HSE06 gives scheelite-type YAsO4 (I41/a) a mass loss as O₂ in the first decomposition step of 17.6 %.
r2SCAN gives Ni₂CuO₄ (C2/m, #12) a mass loss as O₂ in the first decomposition step of 2.3 %.
r2SCAN+U gives Ti₃O₅ (C2/m, #12) a mass loss as O₂ in the first decomposition step of 3.6 %.
r2SCAN predicts that Mo₂Cu₃O₉ (P1̄, #2) has a mass loss as O₂ in the first decomposition step of 3.0 %.